Simulation summary

When the intermediate in the aqueous cleavage of the Sn-O bond of Sn(CH3)(OH)2-OSn(OH)2CH3 (a cluster model of a tin-oxo resist) by HO2⁻ (keeping its O-O bond) (3 further explicit waters, etchant at 1 mol/L, a path on which the metal first binds the new group; at this point: with the bond whole and a new group other than water on the metal) is calculated with B3LYP-D4/C-PCM, the Sn-O distance (bond to the leaving group) is 2.090 Å.

We ran B3LYP-D4/C-PCM on the second reaction intermediate of Sn-O bond breaking in the wet etching of SnO by aqueous HF2⁻ (cluster model Sn(OH)-OSnOH) (3 further explicit waters, etchant at 1 mol/L, a path on which the metal first binds the new group; at this point: with the bond whole and a new group other than water on the metal) and found that its Sn-O distance (bond to the leaving group) is 2.182 Å.